HSE06 run on monoclinic Rb₂SrSn₂S₄ (space group C2/m, No. 12) finished: shortest S–X distance (X in the first shell) = 2.496 Å, maximum distance from S to its first-shell neighbors = 3.292 Å
r²SCAN run on Zr3In2S6 (space group C2/m) finished: shortest S–X distance (X in the first shell) = 2.585 Å, maximum distance from S to its first-shell neighbors = 2.603 Å
r²SCAN+D3(BJ) run on monoclinic Mo₂Re₂SSe₇ (space group Cm, No. 8) finished: shortest S–X distance (X in the first shell) = 2.347 Å, maximum distance from S to its first-shell neighbors = 2.393 Å
r²SCAN+D3(BJ) run on monoclinic HfZr₂S₃Te₃ (space group Cm, No. 8) finished: shortest S–X distance (X in the first shell) = 2.484 Å, maximum distance from S to its first-shell neighbors = 2.603 Å
r²SCAN+D3(BJ) run on monoclinic ZrTeS₂ (space group Pm, No. 6) finished: shortest S–X distance (X in the first shell) = 2.061 Å, maximum distance from S to its first-shell neighbors = 3.115 Å
r²SCAN run on monoclinic Ba₂CaNbS₆ (space group C2/m, No. 12) finished: shortest S–X distance (X in the first shell) = 2.433 Å, maximum distance from S to its first-shell neighbors = 2.742 Å
HSE06 run on monoclinic CaMgHg₂Zn₃S₇ (space group Cm, No. 8) finished: shortest S–X distance (X in the first shell) = 2.329 Å, maximum distance from S to its first-shell neighbors = 2.703 Å
HSE06 run on monoclinic SrPb₂SnTe₃S (space group Pm, No. 6) finished: shortest S–X distance (X in the first shell) = 2.789 Å, maximum distance from S to its first-shell neighbors = 3.092 Å
HSE06+D3 run on C4S6 (space group P21/c) finished: shortest S–X distance (X in the first shell) = 1.640 Å, maximum distance from S to its first-shell neighbors = 1.724 Å
HSE06+D3 run on C7H7NO2S4 (space group P21/c) finished: shortest S–X distance (X in the first shell) = 1.709 Å, maximum distance from S to its first-shell neighbors = 1.750 Å
rVV10 run on monoclinic C₂₄H₁₆S₂ (space group P2₁, No. 4) finished: shortest S–X distance (X in the first shell) = 1.746 Å, maximum distance from S to its first-shell neighbors = 1.775 Å
r²SCAN+D3(BJ) run on monoclinic SbAs₅S₃Se₆ (space group Cm, No. 8) finished: shortest S–X distance (X in the first shell) = 2.374 Å, maximum distance from S to its first-shell neighbors = 3.089 Å
r²SCAN run on cubic Cu₃SbS₄ (space group P4̄3m, No. 215), -3% (110) biaxial strain, out-of-plane dimension fixed (remark: doubtful: the cells may differ in a second way, such as a distortion that only some of them made, so their differences needn't come from the stated change) finished: shortest S–X distance (X in the first shell) = 2.377 Å
r²SCAN run on monoclinic Sn₄Ge₂S₃Te₃ (space group P2/m, No. 10) finished: shortest S–X distance (X in the first shell) = 2.666 Å, maximum distance from S to its first-shell neighbors = 3.291 Å
HSE06+D3 run on monoclinic SiSSe (space group P2₁/c, No. 14) finished: shortest S–X distance (X in the first shell) = 2.130 Å, maximum distance from S to its first-shell neighbors = 2.133 Å
r²SCAN+D3(BJ) run on monoclinic C₆Cl₄S₄ (space group P2₁/c, No. 14) finished: shortest S–X distance (X in the first shell) = 1.744 Å, maximum distance from S to its first-shell neighbors = 1.759 Å